Simulation summary

## CsNiO₃ (P6₃/mmc, no. 194)
r²SCAN results
site magnetic moment (max.): 0.24 μB
spontaneous magnetization: 0.14 T
magnitude of the spin polarisation P at the Fermi energy: 100 %
energy advantage of parallel spin alignment over the best alternative arrangement: 5 meV per magnetic atom

## LiBe₂(BO₃)F₂ (P2₁, no. 4)
HSE06 results
theoretical band-gap energy: 7.98 eV